Calculated properties

Q: What does DFT (r2SCAN) give for the (10-11) face of gamma-Ni31Si12 (2 Ni termination above NiSi)?
A: The work function Φ is 4.64 eV.